DFT results

Task: estimate the PET-OMat-S (machine-learned potential) result for ScGa2Al3N6 (C2/m).
Answer: formation energy -0.9 eV/atom

Task: estimate the DFT (PBEsol) result for aluminium nitride (AlN).
Answer: formation energy -1.4 eV/atom
When it is measured, the formation enthalpy is -76.5 kcal/mol (298 K).

Q: What does DFT (PBEsol) give for CoFe (No. 11)?
A: The formation energy is 0.0 eV/atom.

Task: estimate the r²SCAN+D3(BJ)-ATM result for TiAgAl2 (No. 123).
Answer: formation energy -0.3 eV/atom